{"formula": "tetragonal V₅Cr₄Ni", "sg": "P4/mmm", "case": "(110) facet, 6.1 Å film", "xc": "HSEsol", "theoretical E_gap [eV]": 0.00}
{"formula": "monoclinic V₂O₃", "sg": "C2/m", "case": "(100) facet, 19.9 Å film", "xc": "r²SCAN", "mean density of states in a window of roughly ±0.2 eV centred on E_F [states/eV per atom]": 0.576}
{"formula": "purple plague (AuAl2)", "sg": "Fm-3m", "xc": "LDA", "mean density of states in a window of roughly ±0.4 eV centred on E_F [states/eV per atom]": 0.294}
{"formula": "monoclinic MgLa₂Y", "sg": "C2/m", "case": "substitutional tin on the magnesium site, 1 in 8", "xc": "PET-OMAD-S (machine-learned potential)", "energy of substitution [eV]": -2.02}